First-principles data

crystal; space group; method; result
Cu₃MgFe₄O₁₂; Im3̄, No. 204; r²SCAN+U; volume 10 Å³ per atom
HgZnI₂; Cmme, No. 67; r²SCAN+rVV10; distance to the next valence band 0.25 eV
Pd2Pt3Ge2; C2/m; r2SCAN; "colour CIELAB (L*) 76; colour CIELAB (a*) 0.00; colour CIELAB (b*) 4; colour CIELAB (C*) 4"
CsCuMnCl5; C2/c; r²SCAN+U+rVV10; "mean Bader charge (Cs) 0.87 e; mean Bader charge (Cu) 0.98 e; mean Bader charge (Mn) 1.49 e; mean Bader charge (Cl) -0.67 e"
SrCrSn(PO₄)₃; R3̄, No. 148; r²SCAN+U; "shear modulus 55.5 GPa; Young's modulus 127 GPa; Poisson ratio 0.15; density 3.91 g/cm³; hydrostatic bulk modulus 51.5 GPa; universal anisotropy index 0.94"
Sc6Pt5Ge; P2/m; r2SCAN; states at Fermi level with spin-orbit coupling 0.48 per eV per atom
Na2ErWO4(PO4); Ibca; r2SCAN; volume 14 Å³ per atom
Tl₂IrBr₂F₄; C2/m, No. 12; r²SCAN+rVV10; "other spins edge below the valence band top 0.15 eV; other spins edge above the conduction band bottom 0.95 eV"
HoPaSe4; C2/m; r²SCAN+rVV10; "electron mass within layers 4.4 m_e; electron density of states mass 11 m_e; effective density of conduction states at 300 K 9.1e+20 per cm³; distance to the next conduction band 0.01 eV; hole mass 0.66 m_e; hole mass within layers 0.59 m_e"
Y₂Zn₃Al; Imm2, No. 44; r2SCAN; "colour CIELAB (L*) 75; colour CIELAB (a*) 10; colour CIELAB (b*) 18; colour CIELAB (C*) 21"
C15H15ClO6; P21; r²SCAN+rVV10; "electrons per atom (filled shells, Cl 3p) 5.1; band centre from the valence band top (filled shells, Cl 3p) -2.78 eV"
KAg₂BiCl₆; R3, No. 146; r²SCAN+rVV10; "mean Bader charge (K) 0.87 e; mean Bader charge (Ag) 0.62 e; mean Bader charge (Bi) 1.76 e; mean Bader charge (Cl) -0.64 e"
Rb₂NaMn₃F₁₂; P1̄, No. 2; r²SCAN+U; "electrons per atom (filled shells, Rb 4p) 6.0; band centre from the valence band top (filled shells, Rb 4p) -8.77 eV; electrons per atom (filled shells, Mn 3d) 4.8; band centre from the valence band top (filled shells, Mn 3d) -3.69 eV; electrons per atom (filled shells, F 2p) 5.7; band centre from the valence band top (filled shells, F 2p) -3.76 eV"
Sr4NiFe3O12; Im-3m; r²SCAN+U; "plasma frequency 3.28 eV; rms Fermi velocity 4.42 ×10⁵ m/s; resistivity times mean free path 26.1 ×10⁻¹⁶ Ω m²; spin polarisation of current 92 %"
Ca₂Si₉B₃₆C; Cm, No. 8; r2SCAN; states at the Fermi level 0.25 per eV per atom
LiScW₂O₈; C2/c, No. 15; r2SCAN; "electron mass (at 16° from the normal to the ab plane) 2.1 m_e; electron mass (along b) 3.4 m_e; electron mass (at 16° from a) 6.0 m_e"